interstitial B at the Σ5 (310)[001] symmetric tilt grain boundary in fluorite CoSi2, number of solute atoms per unit GB area = 1.12 nm⁻² by r2SCAN meta-GGA (remark: not checked against measurements; a lower structure may exist) => energy of segregation from the same kind of site in bulk CoSi2 to the most stable site (negative if bound) -2.69 eV